Calculated properties

According to a dielectric-dependent hybrid + SOC, the BiAl0.5Lu0.5O3/KTa0.5Nb0.5O3 heterojunction, coherently strained to (001)-oriented SrTiO3 has a hole barrier from BiAl0.5Lu0.5O3 into KTa0.5Nb0.5O3 of 0.460 eV, a calculated bandgap of BiAl0.5Lu0.5O3 of 3.419 eV and a calculated bandgap of KTa0.5Nb0.5O3 of 3.378 eV.